First-principles data

| formula | space group | functional | result | expt. |
|---|---|---|---|---|
| CdRb2S4Ti | Pmmn | r²SCAN+rVV10 shifted to the HSE06 gap | refractive index at long wavelengths 2.11; electronic permittivity 4.45; refractive index at 589 nm 2.24; birefringence at long wavelengths 0.033; birefringence at 589 nm 0.057; Abbe number 10 | - |
| Li2PtF6 (lithium hexafluoroplatinate(IV)) | P42/mnm | r²SCAN shifted to the HSE06 gap | refractive index at long wavelengths 1.64; electronic permittivity 2.68; refractive index at 589 nm 1.66; birefringence at long wavelengths 0.061; birefringence at 589 nm 0.066; Abbe number 46 | refractive index = 1.566 (single crystal, least principal value) |
| O8PmPrV2 | I-4m2 | r²SCAN shifted to the HSE06 gap | refractive index at long wavelengths 2.00; electronic permittivity 4.01; refractive index at 589 nm 2.05; birefringence at long wavelengths 0.162; birefringence at 589 nm 0.176; Abbe number 29 | - |
| Zr2N2S | P-3m1 | r²SCAN shifted to the HSE06 gap | refractive index at long wavelengths 2.82; electronic permittivity 7.94; refractive index at 589 nm 2.99; birefringence at long wavelengths 0.026; birefringence at 589 nm 0.045; onset of direct absorption at 1 per μm 2.88 eV | - |
| AlGd3MnS7 | P63 | r²SCAN shifted to the HSE06 gap | refractive index at long wavelengths 2.49; electronic permittivity 6.19; refractive index at 589 nm 2.63; birefringence at long wavelengths 0.024; birefringence at 589 nm 0.041; Abbe number 12 | - |
| C4H6S3 | P21/c | r²SCAN+rVV10 shifted to the HSE06 gap | refractive index at long wavelengths 1.97; electronic permittivity 3.86; refractive index at 589 nm 2.06; birefringence at long wavelengths 0.155; birefringence at 589 nm 0.188; Abbe number 12 | - |
| CaEu2O6Te | R-3 | r²SCAN shifted to the HSE06 gap | refractive index at long wavelengths 2.07; electronic permittivity 4.27; refractive index at 589 nm 2.49; birefringence at long wavelengths 0.038; birefringence at 589 nm 0.044; onset of direct absorption at 1 per μm 2.01 eV | - |
| C9H12O4 | P-1 | r²SCAN+rVV10 shifted to the HSE06 gap | refractive index at long wavelengths 1.62; electronic permittivity 2.63; refractive index at 589 nm 1.64; birefringence at long wavelengths 0.095; birefringence at 589 nm 0.107; Abbe number 47 | - |
| AcMg2TaN4 | Pmn21 | r²SCAN shifted to the HSE06 gap | refractive index at long wavelengths 2.31; electronic permittivity 5.35; refractive index at 589 nm 2.40; birefringence at long wavelengths 0.049; birefringence at 589 nm 0.054; Abbe number 21 | - |
| BBa3O7P | P63mc | r²SCAN shifted to the HSE06 gap | refractive index at long wavelengths 1.71; electronic permittivity 2.93; refractive index at 589 nm 1.73; birefringence at long wavelengths 0.015; birefringence at 589 nm 0.016; Abbe number 59 | - |
| CrO4W | Pc | r²SCAN+U shifted to the HSE06 gap | refractive index at long wavelengths 2.80; electronic permittivity 7.82; refractive index at 589 nm 2.51; birefringence at long wavelengths 0.089; birefringence at 589 nm 0.459; onset of direct absorption at 1 per μm 1.04 eV | - |
| Na2SrThBr8 | P2/m | r²SCAN+rVV10 shifted to the HSE06 gap | refractive index at long wavelengths 1.77; electronic permittivity 3.13; refractive index at 589 nm 1.80; birefringence at long wavelengths 0.034; birefringence at 589 nm 0.038; Abbe number 30 | - |
| CoHfLiSn | F-43m | r²SCAN shifted to the HSE06 gap | refractive index at long wavelengths 4.19; electronic permittivity 17.6; refractive index at 589 nm 6.50; onset of direct absorption at 1 per μm 2.16 eV; calculated onset above band gap 0.55 eV; onset of direct absorption at 10 per μm 2.17 eV | - |
| BaPb(SO4)2 | Pmc21 | r²SCAN shifted to the HSE06 gap + spin-orbit coupling | refractive index at long wavelengths 1.79; electronic permittivity 3.21; refractive index at 589 nm 1.82; birefringence at long wavelengths 0.020; birefringence at 589 nm 0.021; Abbe number 47 | - |
| As2F14H2Mg | P-1 | r²SCAN+rVV10 shifted to the HSE06 gap | refractive index at long wavelengths 1.40; electronic permittivity 1.95; refractive index at 589 nm 1.40; birefringence at long wavelengths 0.025; birefringence at 589 nm 0.025; Abbe number 100 | - |
| RbPrHgTe3 | Cmcm | r²SCAN+rVV10 shifted to the HSE06 gap | refractive index at long wavelengths 2.73; electronic permittivity 7.45; refractive index at 589 nm 3.25; birefringence at long wavelengths 0.189; birefringence at 589 nm 0.395; onset of direct absorption at 1 per μm 1.82 eV | - |
| C6H10CdCl4N2 | P21/c | r²SCAN+rVV10 shifted to the HSE06 gap | refractive index at long wavelengths 1.77; electronic permittivity 3.13; refractive index at 589 nm 1.80; birefringence at long wavelengths 0.073; birefringence at 589 nm 0.081; Abbe number 31 | - |
| F12P2Pb | P-4m2 | r²SCAN shifted to the HSE06 gap + spin-orbit coupling | refractive index at long wavelengths 1.46; electronic permittivity 2.12; refractive index at 589 nm 1.47; birefringence at long wavelengths 0.001; birefringence at 589 nm 0.001; Abbe number 65 | - |
| MnPS3 (manganese thiophosphate) | R-3 | r²SCAN+rVV10 shifted to the HSE06 gap | refractive index at long wavelengths 2.44; electronic permittivity 5.97; refractive index at 589 nm 2.57; birefringence at long wavelengths 0.312; birefringence at 589 nm 0.371; Abbe number 15 | - |
| GaNaRb2Sb2 | Ibam | r²SCAN+rVV10 shifted to the HSE06 gap | refractive index at long wavelengths 2.81; electronic permittivity 7.91; refractive index at 589 nm 3.39; birefringence at long wavelengths 0.245; birefringence at 589 nm 0.398; onset of direct absorption at 1 per μm 1.59 eV | - |
| ClF4Fr | C2/c | r²SCAN shifted to the HSE06 gap | refractive index at long wavelengths 1.61; electronic permittivity 2.60; refractive index at 589 nm 1.63; birefringence at long wavelengths 0.208; birefringence at 589 nm 0.224; Abbe number 37 | - |
| KAgNpTe3 | Cmcm | r²SCAN+rVV10 shifted to the HSE06 gap | refractive index at long wavelengths 2.89; electronic permittivity 8.32; refractive index at 589 nm 3.05; birefringence at long wavelengths 0.352; birefringence at 589 nm 0.547; onset of direct absorption at 1 per μm 1.54 eV | - |
| Cr2O7Zn2 | Cm | r²SCAN+U shifted to the HSE06 gap | refractive index at long wavelengths 2.28; electronic permittivity 5.18; refractive index at 589 nm 2.52; birefringence at long wavelengths 0.043; birefringence at 589 nm 0.215; onset of direct absorption at 1 per μm 2.20 eV | - |
| CsMnS2 | C2/m | r²SCAN+rVV10 shifted to the HSE06 gap | refractive index at long wavelengths 2.24; electronic permittivity 5.03; refractive index at 589 nm 2.24; birefringence at long wavelengths 0.425; birefringence at 589 nm 0.286; onset of direct absorption at 1 per μm 1.51 eV | - |